Computed values

r2SCAN on r2SCAN+rVV10 geometries predicts that a free-standing (101) film of 5 cation layers cut from polar orthorhombic (Pca21) HfO2 (polar axis c, bare) (remark: not checked against measurements; includes the effect of the field from its faces' net charge; it may have no barrier to the lower form; only metastable) has a surface excess energy per unit area relative to the parent crystal, averaged over both sides of 2.141 J/m^2 and an E − E(bulk monoclinic P21/c) of 1034.4 meV per cation. PBEsol on r2SCAN+rVV10 geometries predicts that a freestanding (201)-oriented antipolar Pbca ZrO2 thin film with a thickness of 3 cation layers (clean slab, indexed to a 10.1 × 5.3 × 5.1 Å bulk cell) (remark: not checked against measurements; the film left that phase as it relaxed, and what it became depends on the search) has a surface excess energy per unit area relative to the parent crystal, averaged over both sides of 1.301 J/m^2, an E − E(bulk monoclinic P21/c) of 1060.5 meV per cation and a size of the vacuum-level shift from one face to the other of 0.00 eV. r2SCAN+rVV10 gives a substrate-free Hf0.5Zr0.5O2 film 6 cation layers thick, cut parallel to the (001) plane of the tetragonal P42/nmc crystal (indices based on a 3.6 × 3.6 × 5.2 Å unit cell, layered Hf/Zr ordering, 1 adsorbed HCl per face, 26 Å² surface cell) (remark: not checked against measurements; the film left that phase as it relaxed, and what it became depends on the search) a surface excess energy per unit area relative to the parent crystal and gaseous HCl at 0 K, averaged over both sides of 0.409 J/m^2, a relative energy (references: bulk monoclinic P21/c and free HCl, 0 K) of 203.5 meV per cation and a ΔE per adsorbed HCl with respect to the clean film (negative when adsorption is favored) of -2.070 eV.